Crystal & Space group & Case & Functional & Remark & Result \\
\hline
gaseous TiCpBr & - & name: bromo(cyclopentadienyl)titanium & ωB97X-D3(BJ) & - & zero-point energy 2.307 eV \\
WSi2 & I4/mmm & free-standing 0.46 nm diameter [100] nanowire, 4 atoms per repeat, as W2Si2 & PBEsol on rescaled r2SCAN geometries & not checked against measurements; the relaxation wasn't fully converged & energy ΔE above the bulk crystal at T = 0 K with W metal as the reservoir for atoms in excess of stoichiometry 2.156 eV per atom; E_excess/A_nominal at 0 K (surplus atoms vs. metallic W) 2.97 J/m2 \\